{"formula": "WBC", "sg": "P-6m2", "xc": "r2SCAN meta-GGA", "atomic volume [Å3/atom]": 9.2}